First-principles data

We ran rev-vdW-DF2 on the reaction Hf(NH3)CpCl2* → Hf(NH2)CpCl2* + H* on Hf/N-terminated HfN(100) (remark: this method missed its lab check; the barrier may be too low, as DFT didn't follow the whole path) and found that its activation energy from the adsorbed reactant is 0.67 eV.
We ran rev-vdW-DF2 on the reaction Ti(N(CH3)2)2Cl2* → Ti(CH3NCH2)(N(CH3)2)Cl2* + H* on Si-terminated C54-TiSi2(111) precovered with 5.1 I per nm² (1.36 nm² cell) (remark: this method missed its lab check on clean surfaces' barriers) and found that its activation energy from the adsorbed reactant is 1.24 eV and its ETS − E(gas-phase reactant) is 0.62 eV.
When the reaction PCH3* → CH3* + P* on Al/Cu-terminated η2-CuAl(001) (axes b < c < a) is calculated with r²SCAN+rVV10//rev-vdW-DF2 (remark: the same calculation in rev-vdW-DF2 missed its lab check), the activation energy from the adsorbed reactant is 1.14 eV.
When CHCHNH2* dissociation to CHCHNH* + H* on the CoSi2(110) surface exposing both Co and Si is calculated with optB88-vdW//rev-vdW-DF2 (remark: the same calculation in rev-vdW-DF2 missed its lab check), the activation energy from the adsorbed reactant is 0.94 eV.
We ran r²SCAN+rVV10//rev-vdW-DF2 on the bond-breaking step CH3OH* → CH2OH* + H* on chlorine-precovered molybdenum (321), 7.2 Cl nm⁻² (1.11 nm² of surface per periodic cell) (remark: the same calculation in rev-vdW-DF2 missed its lab check on clean surfaces' barriers) and found that its activation energy from the adsorbed reactant is 1.37 eV, its reverse activation energy relative to the separately adsorbed products is 1.40 eV, its ETS − E(gas-phase reactant) is 0.22 eV and its ΔEa,app (covered − clean), with gas-phase reference states is 0.73 eV.
We ran optB88-vdW//rev-vdW-DF2 on the Ir(acac)3* → Ir(CH3C(O)CC(CH3)O)(acac)2* + H* step on iridium (111) bearing 3.7 adsorbed CO per nm² (1.61 nm² cell, acac: acetylacetonate) (remark: the same calculation in rev-vdW-DF2 missed its lab check on clean surfaces' barriers) and found that its activation energy from the adsorbed reactant is 0.64 eV and its ΔEa,app (covered − clean), with gas-phase reference states is 0.61 eV.
We ran rev-vdW-DF2 on the reaction Ru(CH2CHCHCH2)(PhEt)* → Ru(CH2CHCHCH)(PhEt)* + H* on Ru(10-15) precovered with 5.9 O per nm² (1.69 nm² cell, PhEt: ethylbenzene) (remark: this method missed its lab check on clean surfaces' barriers; the layer rearranges into a higher form than its reference, and a lower one may exist; the search may have missed a lower arrangement of the layer) and found that its activation energy from the adsorbed reactant is 0.54 eV and its ETS − E(gas-phase reactant) is -2.41 eV.
When the reaction [CH3][N]1[Si]2[N]([CH3])[C]12[CH3]* → cyclo[C(CH3)(NCH3)N(CH3)Si]* on Ni/Si-terminated NiSi(010) (axes b < a < c) is calculated with optB88-vdW//rev-vdW-DF2 (remark: the same calculation in rev-vdW-DF2 missed its lab check; further bonds break past the saddle), the activation energy from the adsorbed reactant is 0.31 eV.
We ran optB88-vdW//rev-vdW-DF2 on the reaction Cu(P(CH3)3)(Cp)* → Cu(cyclo[CCHCHCHCH])(P(CH3)3)* + H* on Al-terminated θ-CuAl2(001) precovered with 21.9 Cu per nm² (1.83 nm² of surface per periodic cell) (remark: the same calculation in rev-vdW-DF2 missed its lab check on clean surfaces' barriers; an adsorbate's ring lies on the surface, and has nearly left its metal; it may split as it lands; the layer has a lower arrangement that the search missed; the surface itself rearranges; the layer is metastable) and found that its activation energy from the adsorbed reactant is 1.42 eV.
We ran RPBE//rev-vdW-DF2 on the reaction CHCCHCHCC* → CCCHCHCC* + H* on Rh(100) and found that its activation energy from the adsorbed reactant is 0.84 eV.
When breakdown of CH3C(C)(CH2)NH2 already adsorbed on platinum (111) into CH3C(CH2)NH2* and adsorbed C is calculated with RPBE//rev-vdW-DF2, the activation energy from the adsorbed reactant is 0.43 eV.
When the reaction Ti(CH3)2(NH3)Cp2* → Ti(CH3)(NH3)Cp2* + CH3* on N/Ti-terminated TiN(100) is calculated with rev-vdW-DF2 (remark: this method missed its lab check), the activation energy from the adsorbed reactant is 0.60 eV.